orthorhombic SnAu₂Ni₂Ag (space group Imm2)
functional: r2SCAN
remark: doubtful: the cell and its end members may not have kept one structure
mixing enthalpy with respect to F4̄3m AgNi₄Sn and F4̄3m AgAu₄Sn: 38.29 meV per atom